Calculated properties

Task: estimate the SevenNet-0 (machine-learned potential) result for IrCo3Si8 (Cmmm, orthorhombic).
Answer: Voigt–Reuss–Hill shear modulus 14.94 GPa and modulus of elasticity (Hill average) 43.47 GPa